We ran DFT-HSE06 on IrNiCu2 (C2/m) (+1% biaxial strain in the (100) plane) and found that its volume is 12.3 Å³/atom.

We ran DFT-HSE06 on Al2Ga3N3As2 (C2) (+3% biaxial strain in the (001) plane) and found that its volume is 15.2 Å³/atom.

We ran DFT-PBEsol on Pd5TeW (P4/mmm, #123) and found that its volume is 16.9 Å³/atom.

We ran DFT-r2SCAN on ordered In0.5Ga0.5Se0.25Te0.75 (R3m, #160) and found that its volume is 26.8 Å³/atom.